Calculated properties

SiCl$_{4}$ on Ni/Si-terminated NiSi(111) with preadsorbed acac (1.9 nm⁻²), 1.54 nm² cell, acac: acetylacetonate | rev-vdW-DF2 | longest Cl-Si bond length in the adsorbate 2.04 Å
Si2Cl6 adsorbed on Si-terminated PtSi(011) (axes b < a < c) precovered with 3.8 PF3 per nm², 1.58 nm² cell | rev-vdW-DF2 (remark: the layer has a lower arrangement that the search missed) | longest Cl-Si bond length in the adsorbate 2.06 Å | adsorbate Si–Si bond length 2.34 Å